r2SCAN meta-GGA gives La3Au2Sn4 (C2/m) a colour CIELAB (L*) of 73, a colour CIELAB (a*) of -1, a colour CIELAB (b*) of -1 and a colour CIELAB (C*) of 1.
r2SCAN meta-GGA gives SnNi$_4$La$_2$Sb$_3$ (P$\bar{4}$m2, #115) a colour CIELAB (L*) of 73, a colour CIELAB (a*) of 0.00, a colour CIELAB (b*) of 7 and a colour CIELAB (C*) of 7.
r2SCAN meta-GGA predicts that InZn$_5$Ba$_6$ (Cmmm, #65) has a colour CIELAB (L*) of 83, a colour CIELAB (a*) of -3, a colour CIELAB (b*) of -3 and a colour CIELAB (C*) of 4.
r2SCAN meta-GGA predicts that Sc8GeAs3Te4 (R-3m) has a colour CIELAB (L*) of 66, a colour CIELAB (a*) of 2, a colour CIELAB (b*) of 1 and a colour CIELAB (C*) of 2.
r2SCAN meta-GGA predicts that AlRhSc$_2$ (P4/mmm, #123) has a colour CIELAB (L*) of 75, a colour CIELAB (a*) of 1, a colour CIELAB (b*) of 2 and a colour CIELAB (C*) of 2.
r2SCAN meta-GGA predicts that Nb$_3$La$_2$Si$_4$ (P2$_1$/c, #14) has a colour CIELAB (L*) of 75, a colour CIELAB (a*) of 0.00, a colour CIELAB (b*) of 1 and a colour CIELAB (C*) of 1.
r2SCAN meta-GGA predicts that BiSc$_4$S$_2$ (Cmcm, #63) has a colour CIELAB (L*) of 71, a colour CIELAB (a*) of 3, a colour CIELAB (b*) of 11 and a colour CIELAB (C*) of 11.
r2SCAN meta-GGA gives Ga$_3$IrBa (Imma, #74) a colour CIELAB (L*) of 76, a colour CIELAB (a*) of 1, a colour CIELAB (b*) of -3 and a colour CIELAB (C*) of 3.
r2SCAN meta-GGA predicts that NbCuGeSi (P4/nmm) has a colour CIELAB (L*) of 79, a colour CIELAB (a*) of 1, a colour CIELAB (b*) of 2 and a colour CIELAB (C*) of 2.
r²SCAN+rVV10 gives La4PtAsTe2 (P2/m) a colour CIELAB (L*) of 60, a colour CIELAB (a*) of -3, a colour CIELAB (b*) of -5 and a colour CIELAB (C*) of 5.
r2SCAN meta-GGA predicts that YbOs2Al10 (Cmcm) has a colour CIELAB (L*) of 79, a colour CIELAB (a*) of -1, a colour CIELAB (b*) of -2 and a colour CIELAB (C*) of 3.
r2SCAN meta-GGA gives CuCaGe$_3$ (I4mm, #107) a colour CIELAB (L*) of 80, a colour CIELAB (a*) of 2, a colour CIELAB (b*) of -2 and a colour CIELAB (C*) of 2.
r²SCAN+rVV10 predicts that ReCl$_6$ (R$\bar{3}$, #148) has a colour CIELAB (L*) of 68, a colour CIELAB (a*) of -7, a colour CIELAB (b*) of 4 and a colour CIELAB (C*) of 8.
r2SCAN meta-GGA predicts that LaMgAl (P63/mmc) has a colour CIELAB (L*) of 83, a colour CIELAB (a*) of -2, a colour CIELAB (b*) of -3 and a colour CIELAB (C*) of 3.
r2SCAN meta-GGA predicts that Al$_3$CoY$_2$ (R$\bar{3}$m, #166) has a colour CIELAB (L*) of 78, a colour CIELAB (a*) of 0.00, a colour CIELAB (b*) of 4 and a colour CIELAB (C*) of 4.
r2SCAN meta-GGA predicts that Au$_2$LaSr (P4/mmm, #123) has a colour CIELAB (L*) of 84, a colour CIELAB (a*) of -10, a colour CIELAB (b*) of 38 and a colour CIELAB (C*) of 39.
r2SCAN meta-GGA predicts that GaPtZr (P$\bar{6}$2m, #189) has a colour CIELAB (L*) of 79, a colour CIELAB (a*) of -4, a colour CIELAB (b*) of 6 and a colour CIELAB (C*) of 7.
r2SCAN meta-GGA gives ZrCu2Ga3 (Cmmm) a colour CIELAB (L*) of 77, a colour CIELAB (a*) of 0.00, a colour CIELAB (b*) of 0.00 and a colour CIELAB (C*) of 0.00.
r2SCAN meta-GGA gives Mn$_2$YSi$_2$C (P4/mmm, #123) a colour CIELAB (L*) of 75, a colour CIELAB (a*) of 2, a colour CIELAB (b*) of 2 and a colour CIELAB (C*) of 3.
r2SCAN meta-GGA predicts that InTiHf$_2$ (P4/mmm, #123) has a colour CIELAB (L*) of 80, a colour CIELAB (a*) of 1, a colour CIELAB (b*) of 5 and a colour CIELAB (C*) of 5.
r²SCAN+rVV10 gives CuIrBa$_2$N (P4/mmm, #123) a colour CIELAB (L*) of 74, a colour CIELAB (a*) of -1, a colour CIELAB (b*) of 1 and a colour CIELAB (C*) of 2.
r2SCAN meta-GGA predicts that Zr$_3$CN$_2$ (Immm, #71) has a colour CIELAB (L*) of 75, a colour CIELAB (a*) of 16, a colour CIELAB (b*) of 53 and a colour CIELAB (C*) of 55.
r2SCAN meta-GGA gives Au$_4$MgSc$_3$ (R$\bar{3}$m, #166) a colour CIELAB (L*) of 72, a colour CIELAB (a*) of 12, a colour CIELAB (b*) of 10 and a colour CIELAB (C*) of 16.
r2SCAN meta-GGA predicts that IrFe$_2$Ti (F$\bar{4}$3m, #216) has a colour CIELAB (L*) of 79, a colour CIELAB (a*) of -2, a colour CIELAB (b*) of 2 and a colour CIELAB (C*) of 3.
r2SCAN meta-GGA gives YSc2Ag (P4mm) a colour CIELAB (L*) of 76, a colour CIELAB (a*) of 2, a colour CIELAB (b*) of 4 and a colour CIELAB (C*) of 5.
r2SCAN meta-GGA gives BiAgMg$_3$ (P2$_1$/m, #11) a colour CIELAB (L*) of 82, a colour CIELAB (a*) of 0.00, a colour CIELAB (b*) of -2 and a colour CIELAB (C*) of 2.
r2SCAN meta-GGA gives IrRu$_2$La$_5$ (I4/mcm, #140) a colour CIELAB (L*) of 82, a colour CIELAB (a*) of -2, a colour CIELAB (b*) of 3 and a colour CIELAB (C*) of 3.
r2SCAN meta-GGA predicts that Zn$_3$MoZr$_4$ (P4/mmm, #123) has a colour CIELAB (L*) of 77, a colour CIELAB (a*) of 1, a colour CIELAB (b*) of 0.00 and a colour CIELAB (C*) of 1.
r2SCAN meta-GGA predicts that Pd$_4$HfCa$_3$ (P4/mmm, #123) has a colour CIELAB (L*) of 82, a colour CIELAB (a*) of 5, a colour CIELAB (b*) of 16 and a colour CIELAB (C*) of 17.
r2SCAN meta-GGA gives RhCoTa$_2$ (P4/mmm, #123) a colour CIELAB (L*) of 79, a colour CIELAB (a*) of 1, a colour CIELAB (b*) of 2 and a colour CIELAB (C*) of 2.
r2SCAN meta-GGA gives SnSrN (P4/nmm, #129) a colour CIELAB (L*) of 75, a colour CIELAB (a*) of 10, a colour CIELAB (b*) of 19 and a colour CIELAB (C*) of 21.
r2SCAN meta-GGA gives La$_4$P$_3$O$_4$ (Amm2, #38) a colour CIELAB (L*) of 54, a colour CIELAB (a*) of -2, a colour CIELAB (b*) of -7 and a colour CIELAB (C*) of 8.